DFT results

Formula	System	Functional	Remark	E(0/-1) − E_V, with E_V of amorphous In3GaZn2O8 [eV]
Mg on In's site near the interface of amorphous HfO2 on amorphous In3GaZn2O8	1.1 Å into the amorphous In3GaZn2O8 from interface 2, at a site bonded to 6 O	r2SCAN	one site in one model; a metastable level in HSE06; the glass itself may hold the carrier; not converged with the cell's size; the same calculation in HSE06 missed its lab check	0.22